{"formula": "gaseous AsOCl", "case": "name: chlorooxoarsenic", "xc": "ωB97X-D3(BJ)", "ZPE [eV]": 0.108}
{"formula": "vitreous MgSiO3", "case": "reaction Si-O + NH3 → Si-NH2 + H-O of one molecule with one Si-O bond, at one 1.56 Å bond picked for a low transition state and for a low product, with the attacked Si bonded to 4 O, and the leaving O to 1 Si and 1 Mg at an angle of 135° to the bond, with the molecule beside it, before it reacts", "xc": "r2SCAN+rVV10", "remark": "a learned potential made the glass; other bonds change too", "distance between the attacked Si and the leaving O [Å]": 1.57, "r(Si_attacked–N_molecule) [Å]": 3.14, "distance between the N of the molecule and the transferred H [Å]": 1.02, "distance between the leaving O and the transferred H [Å]": 2.31}